We ran r2SCAN on neutral antisite phosphorus on the iron sublattice (P_Fe) in SrFe2P4 in I4/mmm (periodic cell with 28 atoms) and found that its density of states within about 0.4 eV of the Fermi energy is 0.464 states/eV per atom.
When Ti8C3N2 in C2/m is calculated with r2SCAN, the a is 10.48 Å, the b-axis lattice constant is 6.056 Å and the c lattice constant is 5.249 Å.